{"compound": "Si(111) surface capped with one H per outermost atom and then modified by adding HF at an areal density of 3.5 nm⁻²", "system": "recoil ejection of SiH2F from the surface, recoil group: whole SiH₂F, direction: outward normal, surface attachment: 1 Si-Si bond, depth of group's Si below highest atom: 0.64 Å, cell: 1.15 nm², temperature: 0 K", "method": "r2SCAN molecular dynamics", "remark": "not checked against measurements", "estimated kinetic energy of outward center-of-mass motion of escaped SiH₂F for a recoil of 4.737 eV [eV]": 0.05, "estimated kinetic energy of outward center-of-mass motion of escaped SiH₂F for a recoil of 4.842 eV [eV]": 0.20, "estimated kinetic energy of outward center-of-mass motion of escaped SiH₂F for a recoil of 5.613 eV [eV]": 1.30}